Simulation summary

Within DFT (r2SCAN), Pr₂O₂S in P-3m1, trigonal (under biaxial strain of +1.5% in the (11-20) plane, other dimensions fixed) is found to have a net spin moment of 0.8 μB/atom.
Within DFT (LDA), CsCl-type PdIn ((110) plane strained biaxially by +1.2%) is found to have a DOS near EF (about ±0.2 eV) of 0.354 states/eV per atom, an avg. Fermi velocity vF of 9.898 10⁵ m/s, a strain-induced change in total energy of 2.974 meV/atom and a half-trace of the in-plane stress tensor (compression negative) of 2.227 GPa.
Within DFT (PBEsol), Ba3ZnP2O in P4/mmm (at 4.5 GPa) is found to have a mean atomic volume of 27 Å³ per atom.
MgBeSnPbP₄ in Aem2, orthorhombic was studied in DFT (r2SCAN), where its average electron effective mass equals 0.22 m₀.
Within MACE-MPA-0 (machine-learned potential), ordered InP₀.₅Sb₀.₅ in P-4m2, tetragonal is found to have a stiffness matrix element C44 of 9.04 GPa, a VRH Poisson's ratio of 0.395, a longitudinal acoustic velocity (polycrystalline average) of 3.283 km s⁻¹, a transverse wave speed cT in a polycrystalline solid of 1.367 km s⁻¹ and a Debye temperature (elastic) of 157.1 K.
palmierite-type K₂PbMo₂O₈ was studied in MACE-MPA-0 (machine-learned potential) (remark: without LO-TO splitting), where its ω_max(Γ) equals 895 cm^-1.
Within hybrid DFT (HSE06), PbMg₄SSe₄ in R3m, rhombohedral is found to have a calculated lowest direct bandgap of 2.620 eV.
C₅H₁₃N₃O₃ in P-1, triclinic (under biaxial strain of +2% in the (001) plane, other dimensions fixed) was studied in r2SCAN+rVV10, where its strain-induced change in total energy equals 1.109 meV/atom and its half-trace of the in-plane stress tensor (compression negative) equals 1.008 GPa.
Within M06-SX, Cs₃H₂F in Cmmm, orthorhombic is found to have a calculated VBM–CBM gap of 3.4 eV.
Within MS-PBEl, V₂P in I4/mcm, tetragonal (remark: doubtful: it includes the strain energy of another functional's geometry) is found to have a ΔEf of -0.7 eV per atom.
IrGa2O6 in Pnnm was studied in MACE-MPA-0 (machine-learned potential) (remark: without LO-TO splitting), where its ω_max(Γ) equals 684 cm^-1.
Within HSE06+D3, C9H8BrNO2 in P-1 (at 2 GPa) is found to have a d_max from H to its first coordination shell of 1.089 Å and a volumetric change of -11.81 %.
LaYSn₂Sb₂O₁₂ in P31m, trigonal was studied in hybrid DFT (HSE06), where its calculated VBM–CBM gap equals 3.6 eV.
In₃AlGaPAs₄ in C2, monoclinic ((100) plane strained biaxially by -3%) was studied in hybrid DFT (HSE06) (remark: doubtful: the cell may not be fully relaxed), where its calculated lowest direct bandgap equals 1.259 eV and its strain-induced change in total energy equals 17.23 meV/atom.
Hg₂Zn₂SeTe₃ in P-4m2, tetragonal was studied in PBEsol0, where its calculated lowest direct bandgap equals 1.256 eV and its median ħω of optical transitions equals 5.077 eV.
Within hybrid DFT (HSE06), La2Pd4P3 in I-4m2 is found to have a ΔEf of -1.3 eV per atom.
Within DD-RSH-CAM, Pb₂GeBr₆ in R-3m, rhombohedral is found to have a calculated lowest direct bandgap of 3.496 eV.
Within DFT (LDA), BeCd5Te6 in P3m1 is found to have a direction-averaged hole mass mh (harmonic mean) of 0.178 m₀.
Within SCAN, Ga₅AlP₂As₄ in Pmm2, orthorhombic (remark: doubtful) is found to have an average electron effective mass of 0.09 m₀.
Hg₂Ge₂Sb₃P in C2, monoclinic was studied in DFT (r2SCAN), where its crystal density equals 6.752 g/cm3, its mean NN distance equals 2.526 Å, its a-axis lattice constant equals 13.37 Å, its lattice parameter b equals 6.245 Å, its cell length c equals 6.186 Å and its β (conventional cell) equals 116.1 °.
Within PBEsol+DMFT, ZrCoGe in P6₃/mmc, hexagonal is found to have a largest persistent d-electron local moment in the paramagnet of 0.246 μB, a largest equal-time local magnetic moment of any d shell of 1.441 μB and a quasiparticle mass enhancement factor m*/mb of 1.295.
Within DFT (r2SCAN), Zr₂CrAg in P4/mmm, tetragonal (in the Zr₂MoAg lattice) is found to have a DOS near EF (about ±0.2 eV) of 0.986 states/eV per atom and an avg. Fermi velocity vF of 3.123 10⁵ m/s.
Within DFT (PBEsol), HfTaV2O6 in R3 (at 20 GPa) is found to have a mean atomic volume of 10 Å³ per atom.
AlAsS2 in P2/c was studied in DFT (PBEsol), where its DOS near EF (about ±0.2 eV) equals 0.158 states/eV per atom.
TiNbMo₂O₆ in R3, rhombohedral (at 5 GPa) was studied in DFT (r2SCAN), where its mean atomic volume equals 11 Å³ per atom.
Within DFT (r2SCAN), HgGe₃C₂ in P3m1, trigonal is found to have a crystal density of 7.277 g/cm3, a mean NN distance of 2.005 Å, an a-axis lattice constant of 3.506 Å, a cell length c of 9.483 Å and a ⟨d⟩ from the Hg site to its 3 NNs of 2.314 Å.
SnGe4Si7 in P3m1 (+3% biaxial strain in the (0001) plane, other dimensions held) was studied in vdW-DF2, where its calculated VBM–CBM gap equals 0.0 eV.
La₂O₃ in Pnma, orthorhombic ((100) plane strained biaxially by +1%) was studied in DFT (r2SCAN), where its a-axis lattice constant equals 6.244 Å, its lattice parameter b equals 3.632 Å, its cell length c equals 14.09 Å, its crystal density equals 6.776 g/cm3, its mean NN distance equals 2.410 Å and its shortest O–X distance (X in the first shell) equals 2.362 Å. Experimentally, unstrained La2O3 (P-3m1) has a density of 6500 kg/m³.
Cu₂Co₂In₃Sn in Pmm2, orthorhombic was studied in DFT (r2SCAN), where its crystal density equals 8.583 g/cm3, its mean NN distance equals 2.592 Å, its a-axis lattice constant equals 3.428 Å, its lattice parameter b equals 4.049 Å and its cell length c equals 9.869 Å.
C₁₈H₁₄O₂S₂ in P-1, triclinic (at 1 GPa) was studied in HSEsol, where its calculated lowest direct bandgap equals 1.552 eV and its direction-averaged hole mass mh (harmonic mean) equals 1.431 m₀.
HfGeO₄ in I4₁/a, tetragonal ((110) plane strained biaxially by +2.4%) was studied in hybrid DFT (HSE06), where its calculated VBM–CBM gap equals 5.9 eV.
Within PET-MAD-S 1.6 (machine-learned potential), Al₃Se₂S in Immm, orthorhombic is found to have a mean atomic volume of 19 Å³ per atom.